Calculated properties

DFT-r2SCAN gives the Σ3 [1-10](111) symmetric tilt grain boundary in NiAl of CsCl type, doped with C on an interstitial site (one solute atom per 0.57 nm²) (remark: not checked against measurements) a ΔE_seg for the preferred segregation site, vs an interstitial site in bulk NiAl (<0 = bound) of -1.32 eV.
DFT-PBEsol gives interstitial F segregated to the NiAl(110)/WC-structured TaN(0001) interface with Ta termination of the TaN (one solute atom per 1.51 nm², matched at 13:20 surface cells, rotated by 16.1°, TaN strained by 1.5% and -0.6%) (remark: not checked against measurements; an idealized interface, with no sites tried inside the TaN) a ΔE_seg for the preferred segregation site, vs an interstitial site in bulk NiAl (<0 = bound) of -1.41 eV.
DFT-PBEsol gives interstitial B at the coincidence interface of NiAl(110) with bcc Ta(110) (one solute atom per 0.70 nm², matched at 2:3 surface cells, rotated by 0°, Ta strained by 0.1% and 0.1%) (remark: not checked against measurements; an idealized interface, with no sites tried inside the Ta) a ΔE_seg for the preferred segregation site, vs an interstitial site in bulk NiAl (<0 = bound) of -4.07 eV.